Simulation summary

SnHg2GeSb3P (P1, #1), P = 4 GPa by PBEsol -> longest distance from Sb to its first shell of neighbours 2.941 Å, change in volume -10.17 %
MnSbS2Br (C2/m, #12), under biaxial strain of -1% in the (001) plane by r2SCAN -> longest distance from Sb to its first shell of neighbours 3.015 Å, strain normal to the (001) plane 0.837 %
SbP5 (Cm, #8), under biaxial strain of -3% in the (001) plane by r²SCAN+D3(BJ) -> longest distance from Sb to its first shell of neighbours 2.871 Å, strain normal to the (001) plane 1.243 %
CaAgSb (Pnma) by HSE06 -> longest distance from Sb to its first shell of neighbours 3.294 Å
Ga3InPSb3 (Amm2, #38) by r2SCAN -> longest distance from Sb to its first shell of neighbours 2.812 Å
trizinc diantimonide (Zn3Sb2) (C2/m, #12), under biaxial strain of +1.2% in the (010) plane by r2SCAN -> longest distance from Sb to its first shell of neighbours 3.526 Å, strain normal to the (010) plane -0.573 %
La4PSbAs2 (Cmmm, #65), under biaxial strain of -1.5% in the (001) plane by r2SCAN -> longest distance from Sb to its first shell of neighbours 3.199 Å, strain normal to the (001) plane 1.081 %
SbPOCl8 (Pnma, #62), P = 0.5 GPa by r²SCAN+D3(BJ) -> longest distance from Sb to its first shell of neighbours 2.390 Å, change in volume -3.972 %
AgCuSbO3 (Pc, #7), P = 5 GPa by HSE06 -> longest distance from Sb to its first shell of neighbours 2.057 Å, change in volume -6.553 %
Sc4SbS2 (Cmcm, #63), under biaxial strain of -3% in the (001) plane by r2SCAN -> longest distance from Sb to its first shell of neighbours 2.922 Å, strain normal to the (001) plane 2.912 %
SbNS2Cl6 (Immm, #71), P = 6 GPa by HSE06+D3 -> longest distance from Sb to its first shell of neighbours 2.358 Å, change in volume -23.22 %
Zn2SnGeAsSb3 (P1), at 1 GPa by PBEsol -> longest distance from Sb to its first shell of neighbours 2.806 Å, change in volume -1.781 %
Cd2Mg2Cs4Sb3As (Fmm2, #42), P = 0.5 GPa by r2SCAN -> longest distance from Sb to its first shell of neighbours 2.975 Å, change in volume -2.395 %
Sn4Au5AgSb4 (P-1, #2), P = 2 GPa by r2SCAN -> longest distance from Sb to its first shell of neighbours 3.101 Å, change in volume -2.700 %